Calculations on LaMn5Si3 [Cmcm] with r2SCAN yield a Vzz(La) of 3.41 ×10²¹ V/m², a ηQ(La) of 0.77, a La quadrupolar coupling constant CQ (absolute value) of 17.0 MHz and a position of the highest-frequency peak in the lanthanum NQR spectrum of 3.41 MHz. With r2SCAN, we obtain for Y4Rh7Si6 [Im-3m] an interband imaginary permittivity ε″ at 0.5 eV of 43, an interband imaginary permittivity ε″ at 0.75 eV of 29, an interband imaginary permittivity ε″ at 1 eV of 20, an interband imaginary permittivity ε″ at 1.25 eV of 16, an interband imaginary permittivity ε″ at 1.5 eV of 17 and an interband imaginary permittivity ε″ at 2 eV of 26. Calculations on Tm5As2O10Cl [C2/m] with r2SCAN yield an electron DOS effective mass of 1.8 mₑ, a 300 K effective density of conduction-band states NC of 6.1e+19 per cm³, a ΔE to next CB of 0.52 eV, a valence-band hole effective mass of 3.6 mₑ, a hole density-of-states effective mass of 7.0 mₑ and an effective density of states in the valence band at 300 K of 4.7e+20 per cm³. Calculations on Sr3Y2BiCu3FeO12 [Amm2] with r2SCAN+U yield a Cu-site μ_spin magnitude (incl. SOC) of 0.53 Bohr magnetons, a Fe-site μ_spin magnitude (incl. SOC) of 3.70 Bohr magnetons and a total spin magnetic moment with spin-orbit coupling of 4.00 μB per formula unit. With r2SCAN, we obtain for CeRu3Si2 [P6/mmm] an atomic volume of 16.2 Å³/atom. With r2SCAN, we obtain for Ti6AlP2 [P-62m] a mean Ti Bader volume of 12.2 Å³, a mean Al Bader volume of 21.1 Å³ and a mean P Bader volume of 22.5 Å³. With HSE06, we obtain for Ni6RuPt [P4/mmm] a computed electronic band gap of 0.00 eV. With r2SCAN shifted to the HSE06 gap, we obtain for Ra2CuSi2O7 [P-421m] a RI at 589 nm (polarization ⊥ c) of 1.74 and a refractive index at 589 nm for light polarized along c of 1.68. Calculations on Mg6Rh5In [Immm] with r2SCAN yield an elastic tensor component C11 of 209 GPa, an elastic tensor component C12 of 80.3 GPa, an elastic tensor component C13 of 57.7 GPa, an elastic tensor component C22 of 143 GPa, an elastic tensor component C23 of 100 GPa and an elastic tensor component C33 of 195 GPa. Calculations on CsRbTl2Br8 [I-4] with r2SCAN+rVV10 yield a mean Cs Bader volume of 37.4 Å³, a mean Rb Bader volume of 28.7 Å³, a mean Tl Bader volume of 22.8 Å³ and a mean Br Bader volume of 41.8 Å³. Calculations on ScCu4Si2 [R-3m] with r2SCAN yield an unscreened Drude plasma frequency ħω_p of 5.36 eV, a minimum Drude plasma frequency over polarization directions of 4.54 eV, a lowest-energy plasmon of 16.26 eV, a −ε′/ε″ (633 nm) of 0.81, a fraction of incident sunlight absorbed by an opaque specimen of 39 % and a daylight transmittance of a 10 nm film of 51 %. With r2SCAN, we obtain for MgZn2-type UNi2 a U 6d contribution to N(EF) in states per eV per U atom of 0.38, a U 5f contribution to N(EF) in states per eV per U atom of 1.51 and a Ni 3d contribution to N(EF) in states per eV per Ni atom of 0.41.